DFT results

formula	system	functional	remark	harm. freq. [cm⁻¹]
otherwise H-covered Si(110)	band of the Ge-Si stretch of SiH bonded to two Cl and Ge (mixed with the skeletal bend at SiH bonded to two Cl and Ge; one mode per cell) at the reacting site after the step SiH2Cl2(g) → SiHCl2* + H* (at two bonded surface atoms (bare Ge and bare Ge)), 1.3 nm² cell	rev-vdW-DF2	the product may have lower forms	316